First-principles data

a-InGaZnO4 at a low density of 5.24 g/cm³, O atom (neighbours Ga at 1.85 Å (which has 4 O), Zn at 1.87 Å (3 O), Zn at 1.99 Å (4 O)), quenched, defect-free, sample ID 3, 1 eV broadening applied, energy calibrant: measured ZnO peak by r2SCAN with half a core hole (remark: such values missed their lab check; a learned potential made the glass) → O K-edge onset energy (σ = 0.25 Mb) 532.11 eV, O K-edge absorption centroid position in the 528–548 eV window 538.98 eV, energy of the 1st of 2 peaks in the oxygen K-edge X-ray absorption spectrum 535.5 eV, position of the 2nd of 2 oxygen K-edge absorption peaks 538.9 eV